DFT results

P4/nmm ZrSiS(001) on Ama2 Sr2GeSe4(100) | r2SCAN+rVV10 | shortest interatomic distance across the interface 3.02 Å | interface dipole Δ 0.62 eV
P63/mmc PtSn(10-10) on R-3m MgAl2Se4(0001) | r2SCAN+rVV10 | shortest interatomic distance across the interface 3.34 Å | interface dipole Δ 0.44 eV
film of Ta2N(10-10) (P-31m) on HfS3(001) (P2_1/m) | r2SCAN+rVV10 | shortest interatomic distance across the interface 2.52 Å | interface dipole Δ -0.52 eV
film of Hf(0001) (P6_3/mmc) on ZnSnP2(101) (I-42d) | r2SCAN+rVV10 | shortest interatomic distance across the interface 2.48 Å | interface dipole Δ 0.08 eV
film of Ni3Sn4(100) (C2/m) on CaTa4O11(11-20) (P6_322) | r2SCAN+rVV10 | shortest interatomic distance across the interface 1.84 Å
film of TaO2(110) (P4_2/mnm) on SrY2O4(100) (Pnma) | r2SCAN+rVV10 | shortest interatomic distance across the interface 1.94 Å | interface dipole Δ 2.35 eV
film of MoSi2(001) (I4/mmm) on Ba2ZnBi2(010) (Ibam) | r2SCAN+rVV10 | shortest interatomic distance across the interface 2.84 Å | interface dipole Δ 1.88 eV
film of Co(0001) (P6_3/mmc) on Se(10-10) (P3_121) | r2SCAN+rVV10 | shortest interatomic distance across the interface 2.31 Å | interface dipole Δ 0.13 eV
film of RuAl(110) (Pm-3m) on SrMg2Sb2(0001) (P-3m1) | r2SCAN+rVV10 | shortest interatomic distance across the interface 2.62 Å | interface dipole Δ 1.57 eV
Pm-3m RuAl(110) on F-43m CdS(110) | r2SCAN+rVV10 | shortest interatomic distance across the interface 2.34 Å | interface dipole Δ 0.30 eV
film of PtGe2(110) (Pnnm) on MoS2(0001) (P6_3/mmc) | r2SCAN+rVV10 | shortest interatomic distance across the interface 2.84 Å | interface dipole Δ -0.34 eV
Cmm2 V2MoO8(010) on Pm-3m PbTiO3(110) | r2SCAN+rVV10 | shortest interatomic distance across the interface 1.77 Å
P63/mmc C(0001) on Fm-3m CrN(100) | r2SCAN+rVV10 | shortest interatomic distance across the interface 3.26 Å | interface dipole Δ 0.46 eV
film of Ag3Sn(100) (Pmmn) on InGaAs2(100) (P-4m2) [zincblende (110)] | r2SCAN+rVV10 | shortest interatomic distance across the interface 2.63 Å | interface dipole Δ 0.03 eV
film of W2C(010) (Pbcn) on SiO2(10-10) (P3_221) | r2SCAN+rVV10 | shortest interatomic distance across the interface 1.82 Å
film of Ru5Si3(010) (Pbam) on CaF2(110) (Fm-3m) | r2SCAN+rVV10 | shortest interatomic distance across the interface 2.24 Å | interface dipole Δ 1.74 eV
film of MoSi2(110) (I4/mmm) on AgCuS(001) (Cmcm) | r2SCAN+rVV10 | shortest interatomic distance across the interface 2.31 Å | interface dipole Δ -0.90 eV
Pm-3m ScAl3(111) on C2/c Ta2O5(100) | r2SCAN+rVV10 | shortest interatomic distance across the interface 1.86 Å | interface dipole Δ -0.06 eV
film of Pt(111) (Fm-3m) on MnS(100) (Fm-3m) | r2SCAN+rVV10 | shortest interatomic distance across the interface 2.37 Å | interface dipole Δ 1.68 eV
film of SrTl(111) (Pm-3m) on Ge2As2Te5(0001) (P-3m1) | r2SCAN+rVV10 | shortest interatomic distance across the interface 2.97 Å | interface dipole Δ -1.15 eV
film of Zr3Si(100) (P4_2/n) on BaTiO3(100) (P4mm) | r2SCAN+rVV10 | shortest interatomic distance across the interface 2.16 Å | interface dipole Δ -0.65 eV
film of TiH2(112) (I4/mmm) on LiNbO3(11-20) (R3c) | r2SCAN+rVV10 | shortest interatomic distance across the interface 1.85 Å | interface dipole Δ -1.34 eV
film of Nb(110) (Im-3m) on ZrGeO4(001) (I4_1/a) | r2SCAN+rVV10 | shortest interatomic distance across the interface 2.06 Å | interface dipole Δ 0.39 eV
Im-3m Nb(110) on Cm AlGa3N4(010) [wurtzite (11-20)] | r2SCAN+rVV10 | shortest interatomic distance across the interface 2.10 Å | interface dipole Δ 0.62 eV